{"compound": "Zn2ZrTiSn2O10", "space_group": "#8", "method": "BLYP", "remark": "doubtful: it includes the strain energy of another functional's geometry", "energy of mixing from Zn2ZrTi3O10 and Zn2ZrSn3O10 in the Cm structure [meV/atom]": 18.48}
{"compound": "Zn2ZrTi2SnO10", "space_group": "Cm", "method": "r2SCANh", "remark": "doubtful: it includes the strain energy of another functional's geometry", "energy of mixing from Zn2ZrTi3O10 and Zn2ZrSn3O10 in the Cm structure [meV/atom]": 19.52}